Calculated properties

Formula; Case; Method; Remark; Result
the reaction CH2CHC* → CHCHC* + H* on Si-terminated Mo5Si3(110); -; rev-vdW-DF2; not checked against measurements; ΔE_rxn (species adsorbed separately) 0.21 eV
(110)-oriented germanium in which every top surface atom carries one H atom; etch step (*Ge)(*GeH)2GeH → the surface without it + GeH2(g) (GeH2 leaving, with its neighbour's H), in-plane cell area of 1.36 nm²; r2SCAN+rVV10; "this method missed its lab check on desorption; for the first to leave a perfect terrace"; reaction energy to separated products 4.84 eV
elementary step CH3OH* → CH3O* + H* on O-covered Ru(0001) with 5.9 preadsorbed O atoms per nm²; A = 1.02 nm²; rev-vdW-DF2; not checked against measurements; ΔE_rxn (species adsorbed separately) 0.17 eV
loss of one H atom from adsorbed CH3CHCCHCCHCH to the Co/Si-terminated CoSi2(110) surface, leaving CH3CCCHCCHCH* and H*; -; rev-vdW-DF2; not checked against measurements; ΔE_rxn (species adsorbed separately) 0.84 eV
a-Si3N4 (NH2 areal density = 4.3 nm⁻², NH areal density = 4.3 nm⁻²); etch step (*N)2(*NH)Si(OH) + H2O(g) → (*N)(*NH)Si(OH)2 + *NH (H2O breaking the Si-N back bond (to *N)), central Si with r(Si–O) = 1.64 Å and r(Si–N) = 1.71, 1.79, 1.86 Å before reaction, scissile bond 1.86 Å, A_cell = 1.16 nm²; HSE06-D3(BJ)//r2SCAN+rVV10; "not checked against measurements; its edge-sharing tetrahedra may be unusually reactive; one patch of a glass that a learned potential made; one site of one small amorphous model; the surface is metastable, as it has a lower form"; relative energy of the product (separated reactants = 0) -1.85 eV
otherwise H-terminated AlN(0001); reaction AlCH3(g) + NH2* → NH(AlH(CH3))* (insertion in a surface bond) at a surface Al atom, H-covered to 0.75 monolayer, next to an H-covered Al, 1.00 nm² periodic surface cell; r2SCAN+rVV10; "not checked against measurements; the surface rearranged as it relaxed"; product energy referenced to the separated reactants -3.69 eV
CH(ads) → C(ads) + H(ads) on RuAl(110) with Al/Ru termination; -; rev-vdW-DF2; not checked against measurements; ΔE_rxn (species adsorbed separately) -0.02 eV
reaction Ni(cyclo[CCHCHCHCH])(NO)* → Ni(NO)* + cyclo[CCHCHCHCH]* on Ni/Si-terminated NiSi(010) (axes b < a < c); -; r2SCAN+rVV10//rev-vdW-DF2; "this method puts whole depositions too far uphill; an adsorbate's ring lies on the surface, and has nearly left its metal"; ΔE_rxn (species adsorbed separately) -0.11 eV
H2O* + O* → 2 OH* on the Si/Ti-terminated Ti5Si3(0001) surface; -; r2SCAN+rVV10//rev-vdW-DF2; "not checked against measurements; run without spin, with rev-vdW-DF2's change with spin added; the program warned about an electronic state; an adsorbed atom has sunk below the surface"; ΔE_rxn (species adsorbed separately) -0.41 eV
dissociation of adsorbed Pt(CH2CCH2) into Pt* and CH2CCH2* on Pt(111); -; RPBE//rev-vdW-DF2; this method puts whole depositions too far uphill; ΔE_rxn (species adsorbed separately) 0.38 eV
reaction Ti(CH3)2Cp2* + H* → Ti(CH3)2(Cp)* + CpH* on Si-terminated C49-TiSi2(021) (axes a < c < b); -; optB88-vdW//rev-vdW-DF2; this method puts whole depositions too far uphill; ΔE_rxn (species adsorbed separately) 0.03 eV
SiH3Cl* → SiH2Cl* + H* on the Sc/Si-terminated ScSi(010) surface (lattice constants c < a < b); -; r2SCAN+rVV10//rev-vdW-DF2; not checked against measurements; ΔE_rxn (species adsorbed separately) -0.54 eV
(0001)-oriented 4H-SiC in which every outermost silicon atom carries one hydrogen atom; "etch step (*C)2SiF2 + HF(g) + H2O(g) → (*C)SiF3 + *CH + H2O(g) (HF breaking the Si-C back bond, with H2O as the proton's relay; once the site has reacted with 1 HF), in-plane cell area of 0.98 nm²"; r2SCAN+rVV10; "not checked against measurements; on the hexagonally stacked one of this polytype's two terraces"; energy of the separated products relative to the separated reactants for the best site found -0.97 eV
the reaction SiH3Cl* → SiH2Cl* + H* on Ru/Si-terminated CsCl-type RuSi(110) precovered with 3.1 PF3 per nm²; 0.97 nm² cell; r2SCAN+rVV10//rev-vdW-DF2; "not checked against measurements; it may split as it lands"; ΔE_rxn (species adsorbed separately) -0.22 eV
Al(iPr-amd)Cl2* → AlCl2* + iPr-amd* on Al-terminated NiAl(100); iPr-amd: N,N'-diisopropylacetamidinate; r2SCAN+rVV10//rev-vdW-DF2; this method puts whole depositions too far uphill; ΔE_rxn (species adsorbed separately) -0.04 eV
elementary step AlClI3* → AlClI2* + I* on the Al/Cu-terminated θ-CuAl2(101) surface; -; rev-vdW-DF2; this method puts whole depositions too far uphill; ΔE_rxn (species adsorbed separately) -0.83 eV
otherwise clean Si(001)-2×1, with its top layer of Ge; "reaction SiHCl* → SiCl* + H* (decomposition of an adsorbed fragment; the group's H moves to a surface Ge atom that is bonded to its site) bridging neighbouring atoms of two dimers in one row (Ge and Ge), 2.36 nm² cell"; RPBE//r2SCAN+rVV10; "not checked against measurements; the reference surface relaxed to a lower form"; "reaction energy ΔE 0.11 eV; reaction energy into the product at the optimal site identified -0.09 eV"
the reaction Si3H8* + F* → SiH3SiH2SiH2* + HF* on Si-terminated tetragonal MoSi2(112) precovered with 14.5 F per nm²; 1.24 nm² cell; r2SCAN+rVV10//rev-vdW-DF2; "not checked against measurements; the surface itself rearranges; the layer rearranges into a lower form than its reference; an adsorbed state may be short-lived; the layer rearranges into a higher form than its reference, and a lower one may exist; the layer has a lower arrangement that the search missed; may include a further rebuilding of the surface"; ΔE_rxn (species adsorbed separately) 1.25 eV
reaction Al(N(CH3)2)I2* → Al(N(CH3)2)I* + I* on Al/Cu-terminated η2-CuAl(001) (axes b < c < a); -; rev-vdW-DF2; this method puts whole depositions too far uphill; ΔE_rxn (species adsorbed separately) -0.17 eV
otherwise clean AlAs(001)-c(4×4)β; "reaction C(CH3)3* → H* + CH2C(CH3)2(g) (β-hydride elimination; the group's β H atom goes to a surface As atom that is two bonds from its site) at the two atoms of one dimer (As-C(CH3)3 and bare As), for the centre dimer of a block in a cell of 1.28 nm²"; HSE06-D3(BJ)//r2SCAN+rVV10; not checked against measurements; "reaction energy to the separated products 1.43 eV; energy change of reaction up to the adsorbed products 0.97 eV; desorption energy of the gas-phase product 0.46 eV"
dissociation of adsorbed cyclo[C(CH2CH3)(O)CHCHCHCH] into cyclo[C(CH2CH3)(O)CHCCHCH]* and H* on Ir(100); -; optB88-vdW//rev-vdW-DF2; not checked against measurements; ΔE_rxn (species adsorbed separately) 0.41 eV
GaN(10-10) passivated with a single NH2 on every outermost Ga and a single H on every outermost N; etch step *NH + HF(g) → F (held as an anion, near the surface but with no covalent bond to it) + *NH-H (HF splitting its H-F bond), in-plane cell area of 0.99 nm²; r2SCAN+rVV10; "not checked against measurements; other bonds change too"; relative energy of the product (separated reactants = 0) -1.18 eV
reaction Si2H6* → 2 SiH3* on Si-terminated IrSi(011) (axes b < a < c) precovered with 7.6 Si per nm²; A = 1.57 nm²; RPBE//rev-vdW-DF2; not checked against measurements; ΔE_rxn (species adsorbed separately) -1.06 eV
reaction Al(N(CH3)2)2* → Al(N(CH3)2)* + N(CH3)2* on Al/Co-terminated CoAl(110) precovered with 14.3 Al per nm²; A = 0.91 nm²; optB88-vdW//rev-vdW-DF2; this method puts whole depositions too far uphill; ΔE_rxn (species adsorbed separately) 0.28 eV
SiBrCl* scission to SiCl* + Br* on Si-terminated ZrSi2 (021) (axis convention c < a < b); -; r2SCAN+rVV10//rev-vdW-DF2; not checked against measurements; ΔE_rxn (species adsorbed separately) -0.99 eV
scission of Zr(C2H4)Br3* into ZrBr3* and C2H4* on Al-terminated ZrAl3 (110) in the D0₂₃ (ZrAl3-type) structure; -; RPBE//rev-vdW-DF2; this method puts whole depositions too far uphill; ΔE_rxn (species adsorbed separately) 0.28 eV
the reaction (MeCp)* + O* → cyclo[C(CH2)CHCHCHCH]* + OH* on Rh(100); -; optB88-vdW//rev-vdW-DF2; not checked against measurements; ΔE_rxn (species adsorbed separately) -0.36 eV
hydrogenated amorphous silicon, with 10% H (modelled as H12Si108); reaction Si-Si + H2S → Si-SH + H-Si of one molecule with one Si-Si bond, at one 2.36 Å bond picked as typical, with the attacked Si bonded to 4 Si, and the leaving Si to 4 Si at angles of 88°, 102° and 111° to the bond; r2SCAN on r2SCAN+rVV10 geometries; "the same calculation in r2SCAN+rVV10 missed its lab check on reaction energies; a learned potential made the glass; other bonds change too; some cells of the glass have a lower form"; ΔE_rxn (vs. free molecule + empty glass, negative = favourable) 2.18 eV
conversion of adsorbed Hf(NH3)Br2 to adsorbed Hf(HBr)(NH2)Br on the Hf/N-terminated HfN(100) surface; -; optB88-vdW//rev-vdW-DF2; this method puts whole depositions too far uphill; ΔE_rxn (species adsorbed separately) 1.43 eV
reaction AlH2(Me-amd)* → AlH(Me-amd)* + H* on Co(0001); Me-amd: N,N'-dimethylacetamidinate; r2SCAN+rVV10//rev-vdW-DF2; this method puts whole depositions too far uphill; ΔE_rxn (species adsorbed separately) -0.87 eV
ScF3(100) (5-fold-coordinated site); "ligand transfer F* + AlCl(CH3)2 → Cl* + AlF(CH3)2, which hands Cl to a top Sc atom (originally bonded to 5 F; already with 1 Cl in place of as many F), cell area 1.62 nm²"; r2SCAN+rVV10; "not checked against measurements; other bonds change too"; "overall reaction energy, separated reactants to separated products 0.14 eV; reaction energy with products still adsorbed, relative to the separated reactants -1.76 eV; desorption energy of the volatile product 1.90 eV"
otherwise H-covered Ge(111); reaction CH3* + H* → CH4(g) (recombinative desorption) at two neighbouring top atoms (Ge-CH3 and Sn-H), 1.25 nm² cell; r2SCAN+rVV10; not checked against measurements; "reaction energy to the separated products 0.88 eV; energy change of reaction up to the adsorbed products 0.71 eV; desorption energy of the gas-phase product 0.18 eV"